{"compound": "SiGe (F-43m) with Mg on 6.25% of the Si sites (1.5×10²¹ cm⁻³)", "system": "ordered alloy, periodic array of neutral dopants, at the undoped r2SCAN lattice, no spin-orbit coupling", "method": "HSE06 on r2SCAN geometries", "remark": "not checked against measurements; unreliable, as the coarse k-mesh may polarize the carriers falsely; its carriers are neither clearly free nor bound", "spin splitting at the bottom of the conduction band (E_minority − E_majority) [eV]": 0.039}